Computed values

Calculations on CH3Cl adsorbed on Mo(111) with detailed balance with unit sticking on optB88-vdW//rev-vdW-DF2 (remark: the same calculation in rev-vdW-DF2 missed its lab check on binding energies) yield a log10 of the thermal desorption rate constant k_des in s⁻¹ at 200 °C of 8.4, a log10 of the thermal desorption rate constant k_des in s⁻¹ at 300 °C of 9.4 and a log10 of the thermal desorption rate constant k_des in s⁻¹ at 400 °C of 10.1.

Calculations on Al/Sc-terminated Al3Sc(111) with adsorbed cyclo-CH2CH2CH2CH2CH2 with detailed balance with unit sticking on r2SCAN+rVV10//rev-vdW-DF2 (remark: the same calculation in rev-vdW-DF2 missed its lab check on binding energies) yield a log10 of the thermal desorption rate constant k_des in s⁻¹ at 200 °C of 11.5, a log10 of the thermal desorption rate constant k_des in s⁻¹ at 300 °C of 12.3 and a log10 of the thermal desorption rate constant k_des in s⁻¹ at 400 °C of 12.8.

With detailed balance with unit sticking on rev-vdW-DF2, we obtain for AlH2Cl adsorbed on Ru(0001) (remark: this method missed its lab check on binding energies) a log10 of the thermal desorption rate constant k_des in s⁻¹ at 200 °C of -20.9, a log10 of the thermal desorption rate constant k_des in s⁻¹ at 300 °C of -14.4 and a log10 of the thermal desorption rate constant k_des in s⁻¹ at 400 °C of -9.9.

Calculations on Al/Rh-terminated RhAl(110) with adsorbed Al(C2H5)2F with detailed balance with unit sticking on optB88-vdW//rev-vdW-DF2 (remark: the same calculation in rev-vdW-DF2 missed its lab check on binding energies) yield a log10 of the thermal desorption rate constant k_des in s⁻¹ at 200 °C of -0.4, a log10 of the thermal desorption rate constant k_des in s⁻¹ at 300 °C of 2.9 and a log10 of the thermal desorption rate constant k_des in s⁻¹ at 400 °C of 5.3.

With detailed balance with unit sticking on rev-vdW-DF2, we obtain for CH3F adsorbate on CoSi2(111), Si-terminated (remark: this method missed its lab check on binding energies) a log10 of the thermal desorption rate constant k_des in s⁻¹ at 200 °C of 12.4, a log10 of the thermal desorption rate constant k_des in s⁻¹ at 300 °C of 12.5 and a log10 of the thermal desorption rate constant k_des in s⁻¹ at 400 °C of 12.6.

Calculations on O2 on δ-Ni2Si(100), Ni-terminated, in the b < a < c axis setting with detailed balance with unit sticking on optB88-vdW//rev-vdW-DF2 (remark: the same calculation in rev-vdW-DF2 missed its lab check on binding energies; some starts fell apart, so it may be short-lived) yield a log10 of the thermal desorption rate constant k_des in s⁻¹ at 200 °C of -3.0, a log10 of the thermal desorption rate constant k_des in s⁻¹ at 300 °C of 0.3 and a log10 of the thermal desorption rate constant k_des in s⁻¹ at 400 °C of 2.6.

Calculations on adsorbed TiCl3 on Si–Ti-terminated C54-TiSi2(131) (lattice constants ordered a < b < c) with detailed balance with unit sticking on r2SCAN+rVV10//rev-vdW-DF2 (remark: the same calculation in rev-vdW-DF2 missed its lab check on binding energies) yield a log10 of the thermal desorption rate constant k_des in s⁻¹ at 200 °C of -29.0, a log10 of the thermal desorption rate constant k_des in s⁻¹ at 300 °C of -20.9 and a log10 of the thermal desorption rate constant k_des in s⁻¹ at 400 °C of -15.2.

Calculations on SiH3OC(CH3)(CHC(CH3)(O)) adsorbed on Ir(211) with detailed balance with unit sticking on r2SCAN+rVV10//rev-vdW-DF2 (remark: the same calculation in rev-vdW-DF2 missed its lab check on binding energies; a lower, chelated state may have been missed; some starts fell apart, so it may be short-lived) yield a log10 of the thermal desorption rate constant k_des in s⁻¹ at 200 °C of -15.9, a log10 of the thermal desorption rate constant k_des in s⁻¹ at 300 °C of -9.8 and a log10 of the thermal desorption rate constant k_des in s⁻¹ at 400 °C of -5.6.